DFT results

compound  symmetry  functional  result
Sr2NbO4  I4/mmm  r2SCAN+rVV10  V/N 14 Å3/atom
BCAO  R-3, rhombohedral  r2SCAN  calculated minimum direct band gap 1.40 eV